DFT results

SrCaCl₄ (Cmmm, No. 65)
functional: evGW@r²SCAN
calculated bandgap: 9.48 eV